Neutral Y<sub>La</sub> (next to 8 La and 4 Y) in YLa<sub>2</sub>Mg (P4mm, no. 99) (32-atom cell) was studied in DFT-LDA, where its density of states within about 0.4 eV of the Fermi level equals 1.352 states/eV per atom. Within r²SCAN, Zn<sub>Ag</sub> (next to 6 Ag and 6 Pt) in Ag<sub>3</sub>Pt<sub>2</sub> (R-3m, no. 166) (1 in 21) is found to have a density of states within about 0.4 eV of the Fermi level of 0.370 states/eV per atom. Within DFT-LDA, NiPdCo<sub>2</sub> (P3m1, no. 156) (remark: doubtful: the average over energy may be far from the value at the Fermi level itself, and can even change the other way) is found to have a density of states within about 0.4 eV of the Fermi level of 1.187 states/eV per atom. Within r²SCAN, Cu<sub>2</sub>YMg<sub>2</sub>Ge<sub>2</sub> (R-3m, no. 166) is found to have a density of states within about 0.4 eV of the Fermi level of 0.189 states/eV per atom. Ga<sub>4</sub>CuAu<sub>3</sub>Sr<sub>2</sub> (C222, no. 21) was studied in optB88-vdW, where its density of states within about 0.4 eV of the Fermi level equals 0.457 states/eV per atom. Within MS0, a neutral vanadium antisite on the P site (9-fold site) in V<sub>6</sub>HfP<sub>4</sub> (P-6m2, no. 187) (33-atom cell) (remark: doubtful: the average over energy may be far from the value at the Fermi level itself, and can even change the other way) is found to have a density of states within about 0.4 eV of the Fermi level of 0.807 states/eV per atom. Neutral V<sub>Si</sub> (site 1 of 4) in Nb<sub>5</sub>Ti<sub>5</sub>Si<sub>6</sub> (Cm, no. 8) (48-atom cell) was studied in MGGAC, where its density of states within about 0.4 eV of the Fermi level equals 0.725 states/eV per atom. Neutral Au<sub>i</sub> in AuNiBa<sub>2</sub>As<sub>2</sub> (P-6m2, no. 187) (24-atom cell) was studied in GGA-PBEsol (remark: doubtful: a label or description may not fit the structure that was computed), where its density of states within about 0.4 eV of the Fermi level equals 0.382 states/eV per atom. Within GGA-PBEsol, Cd<sub>Si</sub> (12-fold site) in C49 titanium disilicide (Cmcm, no. 63) (1 in 20) is found to have a density of states within about 0.4 eV of the Fermi level of 0.299 states/eV per atom. Within r²SCAN, HfCu<sub>2</sub>As<sub>2</sub> (P-3m1, no. 164) is found to have a density of states within about 0.4 eV of the Fermi level of 0.163 states/eV per atom. Sr<sub>Ba</sub> in Ga<sub>6</sub>Mg<sub>2</sub>Ba (Immm, no. 71) (1 in 4) was studied in WC, where its density of states within about 0.4 eV of the Fermi level equals 0.320 states/eV per atom. Cs<sub>Ba</sub> (site 1 of 2) in InBa<sub>3</sub>Sb<sub>2</sub>O<sub>9</sub> (P-3m1, no. 164) (16.7% Cs) was studied in PBEsol+D3(BJ), where its density of states within about 0.4 eV of the Fermi level equals 0.037 states/eV per atom. Within r²SCAN+rVV10, a neutral Ca vacancy (11-fold site) in Ca6NiAs2 (P-62m) (27-atom cell) is found to have a density of states within about 0.4 eV of the Fermi level of 0.316 states/eV per atom, a spin polarisation near the Fermi level of -2.54 %, a net spin moment of the cell of 1.958 μB and a largest spin moment on one atom of 0.229 μB. Pb<sub>Mg</sub> (next to 4 Hf and 8 In) in In<sub>4</sub>HfMg<sub>3</sub> (C2/m, no. 12) (1 in 12) was studied in r²SCAN, where its density of states within about 0.4 eV of the Fermi level equals 0.434 states/eV per atom. 1T-PtSe2 (P-3m1) was studied in DFT-LDA, where its density of states within about 0.4 eV of the Fermi level equals 0.257 states/eV per atom. BiAg<sub>6</sub>Mg (P-6m2, no. 187) was studied in DFT-LDA, where its density of states within about 0.4 eV of the Fermi level equals 0.336 states/eV per atom.